DFT results

DFT-HSE06 predicts that PdAuIn₂ (P-3m1, trigonal) (-3% isotropic strain within the (0001) plane) has a V/N of 21.1 Å^3/atom.

HISS gives Fr3CsPt2H4 (Amm2) (+3% biaxial strain in the (100) plane) a V/N of 28.9 Å^3/atom.